Computed values

Compound  Method  Remark  D(0 K) [eV]
gas-phase dissociation AsCl2(NEtMe)⁻ → AsCl(NEtMe)⁻ + Cl  ωB97M-V//ωB97X-D3(BJ)  not checked against measurements  3.22